Computed values

## BFe4Ho (P6/mmm, #191)
r²SCAN+DMFT at 600 K with a fixed double counting results
remark: 4f levels left out
light transmittance τ_v (metal film, thickness 10 nm, DMFT): 22 %
paramagnetic gap from the DMFT optics calculation: 0.0 eV
optical spectral weight ratio SW_DMFT/SW_band (0.5 eV cutoff): 86 %
DMFT absorption coefficient at 5000 nm: 29.6 per μm
DMFT reflectance at 5000 nm: 85 %
DMFT solar absorptance of a flat surface: 35.9 %

## Y2Mn5Co12 (R-3m)
r²SCAN+DMFT at 600 K with a fixed double counting results
light transmittance τ_v (metal film, thickness 10 nm, DMFT): 20 %
paramagnetic gap from the DMFT optics calculation: 0.0 eV
optical spectral weight ratio SW_DMFT/SW_band (0.5 eV cutoff): 85 %
DMFT absorption coefficient at 5000 nm: 32.4 per μm
DMFT reflectance at 5000 nm: 86 %
DMFT solar absorptance of a flat surface: 32.4 %